Task: estimate the ωB97M-V//ωB97X-D3(BJ) result for the gas-phase ion-pair formation e⁻ + SiH(NHtBu) → SiH⁻ + NHtBu⁺ (rearranged) + e⁻ (remark: not checked against measurements).
Answer: thermodynamic energy threshold E_thr at 0 K 8.16 eV

Q: What does r2SCAN+rVV10 give for the reaction Sb(CH3)3(g) → Sb(CH3)2* + CH3* (dissociative adsorption; Sb(CH3)2 goes to the In atom and CH3 to the P atom) at the two atoms of one dimer (bare In and bare P) on clean InP(001) with the (2×4) mixed-dimer reconstruction (2.77 nm² cell)?
A: The zero-point vibrational contribution to the activation energy out of the adsorbed precursor state is -0.06 eV, the ZPE correction to the apparent activation barrier, measured from the separated reactants is -0.02 eV, the zero-point vibrational energy (ZPVE) correction to the adsorption energy of the reactant before it reacts is 0.04 eV and the ZPE correction to the reaction energy, separated reactants → product is 0.05 eV.

Task: estimate the ωB97X-D3(BJ) result for gaseous TeCl4⁺ (doublet, cation of: tellurium tetrachloride).
Answer: minimum center–ligand bond length r(Te–Cl) 2.233 Å, longest centre–ligand distance r_max(Te–Cl) 2.342 Å, θ_min(Cl–Te–Cl) 98 degrees and widest Cl–Te–Cl angle 154 degrees

Q: What does r2SCAN with a full core hole give for an O atom (neighbours Zn at 1.89 Å (which has 4 O), Zn at 1.96 Å (4 O), In at 2.05 Å (6 O)) in non-crystalline In–Ga–Zn oxide with [In]:[Ga]:[Zn] = 1:3:6 (defect-free, quenched sample 4, 1 eV broadening, energy scale calibrated to ZnO's measured peak) (remark: such values missed their lab check; a learned potential made the glass)?
A: The X-ray absorption onset E_onset at the O K edge (0.25 Mb criterion) is 531.46 eV, the O K-edge XAS centroid (528–548 eV) is 538.15 eV, the X-ray absorption peak energy E_p (O K edge, 1st of 3 peaks) is 533.1 eV, the hν at the 2nd of 3 O K-edge absorption maxima is 537.5 eV and the E_peak (O K-edge absorption, peak 3 of 3) is 542.1 eV.